Computed values

Within r2SCAN, LaMg2Ru (Cmcm) is found to have a modulus of rigidity of 22.1 GPa, an elastic modulus of 57.5 GPa, a Poisson ratio (ν) of 0.30, a crystallographic density Dx of 5.14 g cm⁻³, a bulk modulus of 48.7 GPa and a universal anisotropy index (5G_V/GR + KV/KR − 6) of 1.1.